gaseous CoHCl2I / PW6B95-D3(BJ)//ωB97X-D3(BJ) (remark: spin-contaminated; a species has a lower, rearranged form) / energy of the quartet relative to the doublet: 6.2 kJ/mol